Computed values

MnPd$_6$In [Cmmm, #65] by r2SCAN meta-GGA (remark: doubtful: it includes the strain energy of another functional's geometry) → formation energy -0.42 eV per atom
CdCu$_4$O$_5$ [I4/mmm, #139] by r2SCAN meta-GGA → formation energy -0.67 eV per atom
LiRuC$_2$O$_6$ [R$\bar{3}$, #148] by r2SCAN meta-GGA → formation energy -1.50 eV per atom
Co$_4$PdFe [Pmm2, #25] by DFT-LDA → formation energy 0.06 eV per atom
BaPtTeS$_6$ [P$\bar{3}$1m, #162] by r2SCAN meta-GGA → formation energy -0.45 eV per atom
Li7BiO6 [R3] by r2SCAN meta-GGA → formation energy -1.87 eV per atom
C$_6$H$_6$Br$_2$N$_2$O [P$\bar{1}$, #2] by SOGGA11 (remark: doubtful: it includes the strain energy of another functional's geometry) → formation energy -0.06 eV per atom
Ga$_3$Al$_2$N$_2$Sb$_3$ [I$\bar{4}$m2, #119] by MACE-MPA-0 (machine-learned potential) (remark: doubtful: it relaxed to a cell whose proportions differ from the given one's by over 8%) → formation energy -0.16 eV per atom
Ti$_3$Rh$_2$In$_3$ [P$\bar{6}$2m, #189] by r2SCAN meta-GGA → formation energy -0.56 eV per atom
Na$_2$Al$_2$SeS$_3$ [C2, #5] by DFT (PBEsol) → formation energy -1.16 eV per atom
Mn$_3$Fe$_3$Pt$_2$Ni$_4$ [P2/m, #10] by SevenNet-l3i5 (machine-learned potential) (remark: doubtful: it relaxed to a cell whose proportions differ from the given one's by over 8%) → formation energy -0.11 eV per atom
TaCr$_2$Co$_5$ [Cmmm, #65] by r2SCAN+rVV10 → formation energy 0.28 eV per atom
RuMo5Cu2 [P-6m2] by DFT-LDA (remark: doubtful: it includes the strain energy of another functional's geometry) → formation energy 0.41 eV per atom
ordered CdS$_{0.8}$Te$_{0.2}$ [I$\bar{4}$, #82] by DFT-LDA → formation energy -0.64 eV per atom
CdGeMg$_2$O$_4$ [Pmm2, #25] by rev-vdW-DF2 → formation energy -1.70 eV per atom
Hf$_3$S$_2$SeTe$_3$ [R3, #146] by HSE06+D3(BJ) (remark: doubtful: it includes the strain energy of another functional's geometry) → formation energy -1.34 eV per atom